Simulation summary

Within r2SCAN meta-GGA, TaVGe2 (space group C2/c) is found to have a computed band gap of 0.00 eV. rhombohedral In1 N5 Y4 (space group R-3m) was studied in HSE06 hybrid DFT, where its computed band gap equals 1.64 eV. orthorhombic Ca3 Cr1 O4 (space group Pmmm) was studied in HSE06 hybrid DFT, where its computed band gap equals 2.52 eV. Within HSE06 hybrid DFT, rhombohedral I6 O1 Si2 (space group R-3) is found to have a computed band gap of 3.90 eV.